First-principles data

Formula; Space group; Theory; Lowest optical phonon frequency at Γ (imaginary shown as negative) [cm⁻¹]
Mg2Al2Te4Se; P-3m1; HSE06+D3; 25.93